DFT results

1. monoclinic ZrO2 in P21/c, vacancy of O, in its lowest form at each charge: HSE06 hybrid DFT (remark: not checked against measurements) (2+/+) CTL above the VBM 3.67 eV, pressure coefficient of ε(+2/+1) − E$_{V}$ -12 meV/GPa, ∂(E$_{CBM}$ − ε(+2/+1))/∂P 8 meV/GPa
2. the reaction CH3CHCHC* → CH2CHCHC* + H* on Al/Ir-terminated IrAl(110): rev-vdW-DF2 (remark: this method missed its lab check) activation barrier relative to the adsorbed reactant 0.65 eV
3. elementary step NH$_{2}$N* → NHN* + H* on the N-terminated (10$\bar{1}$1) surface of ε-phase TaN: rev-vdW-DF2 (remark: not checked against measurements) energy change of the surface reaction, each species adsorbed on its own -1.22 eV
4. β-silicon nitride, pair made of a P atom occupying a Si lattice site and a N monovacancy, charge -3, spin 1/2, on the N site with 3 Si at a mean 1.74 Å, about Cs symmetry, nucleus: N with 2 Si at 1.62 to 1.63 Å, 2.75 Å from the atom with the most spin: DD-PBE0 on HSE06 geometries (remark: its atoms moved far from the named sites) a$_{iso}$(¹⁴N) 46.8 MHz, ¹⁴N anisotropic hyperfine constant b (A∥ = a + 2b) 5.53 MHz, ¹⁴N quadrupole coupling constant e²qQ/h -1.27 MHz, integrated spin magnetization in the atom's Voronoi volume 0.125 electrons
5. the reaction CH2CO* + O* → CHCO* + OH* on Ru(10-11): rev-vdW-DF2 d(C–H) at the transition state for the bond being cleaved 1.40 Å, r(H···O) of the newly forming bond in the transition structure 1.32 Å, magnitude of the imaginary frequency at the transition state in the rigid-slab approximation 1563 cm^-1, Bader charge on the adsorbate in the transition state (net) -1.39 e, zero-point vibrational energy correction to the forward reaction barrier -0.19 eV
6. gas-phase dissociative ionization e⁻ + WF5(OiPr) → WF5⁺ + OiPr + 2 e⁻: B2GP-PLYP-D3(BJ)//ωB97X-D3(BJ) (remark: not checked against measurements) thermochemical onset at 0 K 13.25 eV
7. 2D GeS (monolayer, SnS prototype), at -2% strain along the zigzag axis with the other axis held, in a form with no polar shift, on the polar form's lattice: r2SCAN+rVV10 (remark: not checked against measurements; the gap closes away from the polar form, so it's sensitive to the k-mesh) energy measured from that of the polar phase 898.50 meV per 4-atom cell
8. the gas-phase protolysis AlH(CH3)2 + CH3OH → AlH(CH3O)(CH3) + CH4: ωB97X-D3(BJ) r_Al–O (new bond in product 1) 1.70 Å, Mayer bond order between the newly bonded Al and O atoms in the first product 1.15, Hirshfeld partial charge on the Al atom of the first product 0.58 e, length of the newly formed H–C bond in the second product 1.10 Å, H–C Mayer bond order in the second product (new bond) 1.00
9. CuAl2 in I4/mcm, randomly placed Cu vacancies, 6.2 per 100 lattice sites, or 19% of the Cu sites, atoms at rest, averaged over directions: r2SCAN + Kubo-Greenwood on PBEsol geometries (remark: not checked against measurements) residual (zero-temperature) resistivity 11.2 micro-ohm cm, residual resistivity per unit defect concentration 1.8 μΩ cm per % of sites
10. Si–O bond scission in aqueous Si(OH)F$_{2}$-OSiH$_{3}$, a molecular model of SiO$_{2}$, by H2O with the aid of H$_{2}$SO$_{4}$, 3 additional explicit water molecules, 1 M preassociated etchant, associative pathway: r2SCAN-D4/SMD//B3LYP-D4 (remark: this method missed its lab check) maximum Gibbs energy rise from the reactants or any minimum to a later transition state at 25 °C 50.2 kJ/mol, per-bond log10 TST rate (rate in s⁻¹) for 1 M preassociated etchant at T = 25 °C 4.0
11. fluorite calcium fluoride, F monovacancy, ground-state structure at each charge state q: HSE06 hybrid DFT (remark: not checked against measurements) triply degenerate eigenvalue of the elastic dipole tensor (q = +1, E$_{F}$ = E$_{v}$, > 0 for dilatation of the crystal) 0.3 eV
12. gas-phase dissociation iPrNH2⁺ → CH3CH(CH2)NH2⁺ (rearranged) + H, parent molecule: isopropylamine: ωB97M-V//ωB97X-D3(BJ) (remark: not checked against measurements) reaction energy for dissociation at 0 K 0.38 eV
13. the reaction CO2* → CO* + O* on Mo/N-terminated β-Mo2N(001): harmonic transition-state theory on RPBE//rev-vdW-DF2 (remark: the barrier may be too low, as DFT didn't follow the whole path) log10 of the forward rate constant in s⁻¹ at 200 °C 6.5, log10 of the forward rate constant in s⁻¹ at 300 °C 7.7, log10 of the forward rate constant in s⁻¹ at 400 °C 8.5, base-10 logarithm of the per-site reverse rate constant in s⁻¹ at 300 °C and unit coverages 5.0, log10 γ at 300 °C, γ = reaction probability per gas-surface collision -0.7
14. non-crystalline SiO$_{2}$ carrying 4.1 OH per nm² of surface, C atom (in a molecule with no bond to the surface; bonded to N and 2 C; C-N 1.36 Å, C-C 1.39 to 1.41 Å) of intact adsorbed benzotriazole, adsorption density 0.69 nm⁻²: r2SCAN on r2SCAN+rVV10 geometries (remark: one small patch, and a learned potential made the glass; the surface is metastable, as it has a lower form) ground-state QTAIM charge of C 0.41 e, Bader charge on C in the core-hole state, including the charge of the hole -0.79 e, extra electrons in the adsorbate's Bader volumes with the core hole relative to the ground state (overestimate of charge transfer) 0.10
15. Si(100)-(2×1), with one OH and one H on each dimer, and every OH on the same side of the row, etch step (*Si)2(*SiH)Si(OH) + HF(g) → (*Si)2(*SiH)SiF + H2O(g) (HF replacing OH), 1.18 nm² cell: HSE06-D3(BJ)//r2SCAN+rVV10 (remark: not checked against measurements) initial-state adsorption energy E$_{ads}$ (negative values indicate binding) -0.69 eV, energy of reaction between the separated reactants and the separated products -0.30 eV, reaction energy with products still adsorbed, relative to the separated reactants -0.67 eV, energy change on desorption of the gaseous product 0.37 eV
16. low-density amorphous InGaZnO$_{4}$ (5.24 g/cm³), O atom (bonded to 1 In, 2 Ga and 1 Zn at 1.89 to 2.42 Å), quenched, defect-free, sample ID 2: r2SCAN meta-GGA (remark: such values missed their lab check; a learned potential made the glass) C_Q(¹⁷O) -2.66 MHz, quadrupolar asymmetry parameter η$_{Q}$ 0.50